{"formula": "In3AsSb2", "sg": "P3m1", "case": "(11-20) surface, 4.5 Å film", "xc": "DFT (PBEsol)", "conduction band minimum below the vacuum level [eV]": 3.74}
{"formula": "wurtzite CdS", "sg": "P63mc", "case": "(10-10) surface, 10.9 Å film", "xc": "r2SCAN meta-GGA", "conduction band minimum below the vacuum level [eV]": 4.37, "measured": "CdS (P63mc): electron affinity = 4.5 eV (n-type)"}
{"formula": "Sc₂Ge₂S₅", "sg": "P-3m1, trigonal", "case": "sheet, 1-layer-thick film", "xc": "rev-vdW-DF2", "conduction band minimum below the vacuum level [eV]": 5.21}
{"formula": "InAlPSb", "sg": "P3m1, trigonal", "case": "(11-20)-oriented surface, d_slab = 8.6 Å", "xc": "r2SCAN meta-GGA", "conduction band minimum below the vacuum level [eV]": 3.83}
{"formula": "Ga₂SeS", "case": "sheet", "xc": "DFT (PBE)", "remark": "doubtful", "conduction band minimum below the vacuum level [eV]": 3.89}
{"formula": "HfSnO₄", "sg": "Cmmm, orthorhombic", "case": "(100)-oriented surface, d_slab = 10.1 Å", "xc": "DFT-LDA", "conduction band minimum below the vacuum level [eV]": 6.32}
{"formula": "CdI2-type HfS₂", "case": "sheet, 2 layers thick", "xc": "optB86b-vdW", "conduction band minimum below the vacuum level [eV]": 5.32}
{"formula": "Pb₂SSe", "sg": "R-3m, rhombohedral", "case": "(11-20)-oriented surface, d_slab = 8.6 Å", "xc": "r2SCAN meta-GGA", "conduction band minimum below the vacuum level [eV]": 3.26}